With r2SCAN meta-GGA, we obtain for AgCr2S4 [Fd-3m, cubic] a saturation magnetisation μ_0M_s of 0.46 T and a spin polarisation P(E_F) of 61 %.

Calculations on B2HfO6Sr [R-3, rhombohedral] with r2SCAN meta-GGA yield a mean Bader atomic volume of strontium of 17.1 Å3, a mean Bader atomic volume of hafnium of 9.9 Å3, a mean Bader atomic volume of boron of 1.6 Å3 and a mean Bader atomic volume of oxygen of 15.2 Å3.